Calculated properties

amorphous oxide of In and Zn in the atomic ratio 1:5, In atom (with a share of the trapped electrons; neighbours O at 2.19, 2.22, 2.23 and 2.23 Å; nearest metal Zn at 3.05 Å; 2.12 Å from the defect) at an O vacancy (charge 0; the missing O was bonded to 1 In and 3 Zn; nearest metals In at 2.1 Å, Zn at 2.2 Å, Zn at 2.5 Å, Zn at 2.7 Å and Zn at 3.1 Å) by LAK ΔSCF on r2SCAN geometries (remark: not checked against measurements; a learned potential made the glass; it may ionize in a larger cell) → core-level In 3d binding-energy shift (relative to its element's mean in the defect-free film) -1.03 eV
amorphous In-Ga-Zn oxide (In:Ga:Zn = 3:1:2), In atom (neighbours O at 2.06, 2.11, 2.17 and 2.19 Å; H at 1.81 Å; nearest metal Zn at 3.01 Å; 1.81 Å from the defect) at an O vacancy holding one H (charge -1; as H on metal; the missing O was bonded to 3 In; nearest metals In at 1.9 Å, In at 2.2 Å, In at 2.2 Å, Zn at 3.5 Å and Zn at 3.5 Å) by r2SCAN ΔSCF (remark: not checked against measurements; a learned potential made the glass; it may ionize in a larger cell; metals trap two of the electrons, and in HSE06 such forms are almost never as stable as charge +1; includes a lasting rearrangement of the glass; without the cell's charged background, about 0.2 eV higher per unit of positive charge) → core-level In 3d binding-energy shift (relative to its element's mean in the defect-free film) -0.20 eV
amorphous mixed oxide of indium, gallium and zinc in the atomic proportions 1:4:1, In atom (with a share of the trapped electrons; neighbours O at 2.15, 2.18, 2.22 and 2.24 Å; nearest metal Zn at 2.84 Å; 1.71 Å from the defect) at an O vacancy (charge 0; the missing O was bonded to 1 In, 1 Ga and 2 Zn; nearest metals Zn at 1.7 Å, In at 1.7 Å, Zn at 1.8 Å, Ga at 2.4 Å and Ga at 3.6 Å) by HSE06 ΔSCF on r2SCAN geometries (remark: not checked against measurements; a learned potential made the glass) → core-level In 3d binding-energy shift (relative to its element's mean in the defect-free film) -0.23 eV
amorphous mixed oxide of indium, gallium and zinc in the atomic proportions 10:1:1, In atom (neighbours O at 2.10, 2.15, 2.19, 2.29, 2.31 and 2.37 Å; nearest metal In at 3.32 Å), defect-free, quenched sample 6 by r2SCAN ΔSCF (remark: not checked against measurements; a learned potential made the glass) → core-level In 3d binding-energy shift (relative to its element's mean in the defect-free film) 0.14 eV